First-principles data

We ran G0W0@ωB97X-D3(BJ)//ωB97X-D3(BJ) on gaseous Co(tmeda) (name: (tetramethylethylenediamine)cobalt) (remark: not checked against measurements; a ground state's spin is unsure) and found that its BE of occupied level 19 (levels counted from the highest, degeneracies grouped) is 15.5 eV, its BE of occupied level 20 (levels counted from the highest, degeneracies grouped) is 16.0 eV, its BE of occupied level 21 (levels counted from the highest, degeneracies grouped) is 16.1 eV, its BE of occupied level 22 (levels counted from the highest, degeneracies grouped) is 16.5 eV, its BE of occupied level 23 (levels counted from the highest, degeneracies grouped) is 17.2 eV and its BE of occupied level 24 (levels counted from the highest, degeneracies grouped) is 19.4 eV.

When gaseous CoCl2(OH2) (name: aquadichlorocobalt) is calculated with G0W0@ωB97X-D3(BJ)//ωB97X-D3(BJ) (remark: not checked against measurements), the BE of occupied level 19 (levels counted from the highest, degeneracies grouped) is 21.2 eV, the BE of occupied level 20 (levels counted from the highest, degeneracies grouped) is 24.0 eV and the BE of occupied level 21 (levels counted from the highest, degeneracies grouped) is 34.7 eV.

When gaseous RuH(PF3)3 (name: hydridotris(trifluorophosphine)ruthenium) is calculated with G0W0@ωB97X-D3(BJ)//ωB97X-D3(BJ) (remark: not checked against measurements), the BE of occupied level 19 (levels counted from the highest, degeneracies grouped) is 22.7 eV, the BE of occupied level 20 (levels counted from the highest, degeneracies grouped) is 38.4 eV and the BE of occupied level 21 (levels counted from the highest, degeneracies grouped) is 39.9 eV.

We ran G0W0@ωB97X-D3(BJ)//ωB97X-D3(BJ) on gaseous Si(OMe)3(OCH2CF3) (name: trimethoxy(2,2,2-trifluoroethoxy)silane) and found that its BE of occupied level 19 (levels counted from the highest, degeneracies grouped) is 18.4 eV and its BE of occupied level 20 (levels counted from the highest, degeneracies grouped) is 19.2 eV.

When gaseous As(NH2)(NHtBu)2 (name: aminobis(tert-butylamino)arsine) is calculated with G0W0@ωB97X-D3(BJ)//ωB97X-D3(BJ), the BE of occupied level 19 (levels counted from the highest, degeneracies grouped) is 19.2 eV.

When gaseous Zn(acac) (name: (acetylacetonato)zinc) is calculated with G0W0@ωB97X-D3(BJ)//ωB97X-D3(BJ) (remark: not checked against measurements), the BE of occupied level 19 (levels counted from the highest, degeneracies grouped) is 17.4 eV, the BE of occupied level 20 (levels counted from the highest, degeneracies grouped) is 18.1 eV, the BE of occupied level 21 (levels counted from the highest, degeneracies grouped) is 19.5 eV, the BE of occupied level 22 (levels counted from the highest, degeneracies grouped) is 22.7 eV, the BE of occupied level 23 (levels counted from the highest, degeneracies grouped) is 24.0 eV and the BE of occupied level 24 (levels counted from the highest, degeneracies grouped) is 24.8 eV.

We ran G0W0@ωB97X-D3(BJ)//ωB97X-D3(BJ) on gaseous W(NtBu)2(NMe2)2 (name: bis(tert-butylimido)bis(dimethylamido)tungsten (BTBMW)) (remark: not checked against measurements) and found that its BE of occupied level 19 (levels counted from the highest, degeneracies grouped) is 17.4 eV, its BE of occupied level 20 (levels counted from the highest, degeneracies grouped) is 19.8 eV, its BE of occupied level 21 (levels counted from the highest, degeneracies grouped) is 22.1 eV, its BE of occupied level 22 (levels counted from the highest, degeneracies grouped) is 22.4 eV, its BE of occupied level 23 (levels counted from the highest, degeneracies grouped) is 22.6 eV and its BE of occupied level 24 (levels counted from the highest, degeneracies grouped) is 26.3 eV.

When gaseous CuCl(NH2) (name: amidochlorocopper) is calculated with G0W0@ωB97X-D3(BJ)//ωB97X-D3(BJ) (remark: not checked against measurements), the BE of occupied level 19 (levels counted from the highest, degeneracies grouped) is 28.1 eV.

When gaseous SiH2(NEt2) (name: (diethylamido)dihydridosilicon) is calculated with G0W0@ωB97X-D3(BJ)//ωB97X-D3(BJ) (remark: not checked against measurements), the BE of occupied level 19 (levels counted from the highest, degeneracies grouped) is 23.3 eV, the BE of occupied level 20 (levels counted from the highest, degeneracies grouped) is 24.5 eV and the BE of occupied level 21 (levels counted from the highest, degeneracies grouped) is 27.9 eV.

We ran G0W0@ωB97X-D3(BJ)//ωB97X-D3(BJ) on gaseous Cu(nacnac)(OH2) (name: aqua(N,N'-dimethyl-2,4-pentanediiminato)copper) (remark: not checked against measurements) and found that its BE of occupied level 19 (levels counted from the highest, degeneracies grouped) is 15.7 eV, its BE of occupied level 20 (levels counted from the highest, degeneracies grouped) is 15.9 eV, its BE of occupied level 21 (levels counted from the highest, degeneracies grouped) is 16.4 eV, its BE of occupied level 22 (levels counted from the highest, degeneracies grouped) is 17.7 eV, its BE of occupied level 23 (levels counted from the highest, degeneracies grouped) is 20.0 eV and its BE of occupied level 24 (levels counted from the highest, degeneracies grouped) is 20.6 eV.

When gaseous Ge(OH)(iPr-amd) (name: (N,N'-diisopropylacetamidinato)(hydroxo)germanium) is calculated with G0W0@ωB97X-D3(BJ)//ωB97X-D3(BJ), the BE of occupied level 19 (levels counted from the highest, degeneracies grouped) is 18.0 eV and the BE of occupied level 20 (levels counted from the highest, degeneracies grouped) is 19.0 eV.

We ran G0W0@ωB97X-D3(BJ)//ωB97X-D3(BJ) on gaseous SiMe2(NHtBu) (name: (tert-butylamido)dimethylsilicon) (remark: not checked against measurements) and found that its BE of occupied level 19 (levels counted from the highest, degeneracies grouped) is 21.9 eV, its BE of occupied level 20 (levels counted from the highest, degeneracies grouped) is 22.3 eV, its BE of occupied level 21 (levels counted from the highest, degeneracies grouped) is 22.6 eV, its BE of occupied level 22 (levels counted from the highest, degeneracies grouped) is 24.2 eV and its BE of occupied level 23 (levels counted from the highest, degeneracies grouped) is 27.4 eV.

We ran G0W0@ωB97X-D3(BJ)//ωB97X-D3(BJ) on gaseous MoOCl(OtBu) (name: (tert-butoxo)chlorooxomolybdenum) (remark: not checked against measurements) and found that its BE of occupied level 19 (levels counted from the highest, degeneracies grouped) is 14.6 eV, its BE of occupied level 20 (levels counted from the highest, degeneracies grouped) is 14.6 eV, its BE of occupied level 21 (levels counted from the highest, degeneracies grouped) is 14.6 eV, its BE of occupied level 22 (levels counted from the highest, degeneracies grouped) is 16.0 eV, its BE of occupied level 23 (levels counted from the highest, degeneracies grouped) is 16.6 eV and its BE of occupied level 24 (levels counted from the highest, degeneracies grouped) is 19.0 eV.